compound & space group & system & functional & remark & result & measured \\
\hline
monoclinic BiSnSbTe$_{4}$ & C2/m & free-standing 2D crystal, 2 layers & LDA & - & electron affinity 4.6 eV & - \\
Ti3Co3Ge2Si & P3 & neutral Co-on-Ti antisite, 27-atom cell, from the pure elements & vdW-DF-cx & doubtful: it includes the strain energy of another functional's geometry & formation energy 1.6 eV & - \\
(110) tetragonal Al$_{4}$Pt surface & I4/m & 13.1 Å film & PBEsol & - & mean distance to the nearest neighbour 2.576 Å; distance between the film's outermost nuclei 12.53 Å; shortest distance between two atoms 2.533 Å & - \\
(11-20) rhombohedral ordered Cd$_{0.5}$Zn$_{0.5}$Se surface & R3m & 4.1 Å film & PBEsol & - & surface energy 0.3 J/m² & - \\
(11-20) trigonal PbSi$_{5}$ surface & P3m1 & 8.0 Å film & LDA & - & electron affinity 4.8 eV & - \\
rhombohedral ordered Sn$_{0.2}$Si$_{0.8}$C & R3m & neutral carbon monovacancy (site 5 of 5), 40-atom cell & PBEsol & - & mean outward shift of the defect site's first shell of neighbours 0.026 Å; largest shift of a host atom 0.143 Å & - \\
wurtzite InN & P63mc & (11-20) surface, 5.4 Å film & PBE+D3(BJ) & - & ionization energy 5.2 eV & - \\
(110) zinc blende AlAs surface & - & 6.1 Å film & r2SCAN & doubtful: it includes the strain energy of another functional's geometry & surface energy 0.9 J/m² & - \\
(001) B1 NaH surface & - & 16.8 Å film & PBE & - & computed band gap 3.3 eV & - \\
orthorhombic Ni$_{3}$CoSi$_{8}$ & Pmmm & neutral nickel monovacancy (site 1 of 2), 24-atom cell, from the pure elements & r2SCAN & - & formation energy 2.8 eV & - \\
(0001) hexagonal TaSi$_{2}$ surface & - & 8.7 Å film & vdW-DF2 & - & computed band gap 0.0 eV & bulk TaSi2 (P6222): band gap 0 eV (a metal, no gap) \\
C14 Al$_{2}$Hf & P6$_{3}$/mmc & neutral hafnium monovacancy, 36-atom cell, Hf-rich & PBEsol & - & formation energy 3.0 eV & - \\
(110) zinc blende BiIn surface & - & 9.7 Å film & PBE & - & computed smallest direct gap 0.170 eV & - \\
rhombohedral Bi$_{2}$S$_{3}$ & R-3m & free-standing 2D crystal, 2 layers & LDA & - & computed band gap 0.6 eV & bulk Bi2S3 (Pnma): band gap 1.3 eV (298 K) \\
BiSb$_{3}$S$_{3}$Te$_{3}$ & - & tin-for-antimony substitution (site 2 of 3) in a sheet, 1 in 6 & LAK & doubtful & work function 4.9 eV & - \\
CdHgTe2 & P4/mmm & - & PBEsol & - & computed band gap 0.0 eV & - \\
IrPd & P4/mmm & - & PBEsol & - & resistivity times mean free path, ρλ (along c) 4.683 10⁻¹⁶ Ω m²; energy of mixing from Pd and Ir in the Fm-3m structure 175.0 meV/atom & - \\
zinc blende Si$_{0.5}$Sn$_{0.5}$ & - & - & PBEsol & - & lattice constant a 5.996 Å & - \\
rhombohedral ordered Ga$_{0.6}$In$_{0.4}$Sb & R3m & - & r2SCAN & doubtful & density of states within about 0.4 eV of the Fermi level 0.024 states/eV per atom & - \\
tetragonal BaS$_{3}$ & P-42$_{1}$m & - & PBEsol & - & formation energy -1.2 eV per atom & - \\
(110) zinc blende ZnS surface & F-43m & 3.8 Å film & PBE0@PBE & - & computed smallest direct gap 4.755 eV & bulk ZnS (β, zincblende, F-43m): band gap 3.84 eV \\
KBiF6 (potassium hexafluorobismuthate) & Ia-3 & rubidium atom occupying a potassium lattice site, substituted fraction x = 1/4 & PET-MAD-S 1.6+D3(BJ) (machine-learned potential) & - & substitution energy 0.0 eV & - \\
TiO$_{2}$ & - & film with its surfaces parallel to the (001) planes, about 14 Å thick & LDA & - & electron affinity 4.4 eV & - \\
(11-20) trigonal K$_{2}$Ge$_{2}$CS surface & P3m1 & 7.0 Å film & PBEsol+D3(BJ) & - & ionization energy 1.6 eV & - \\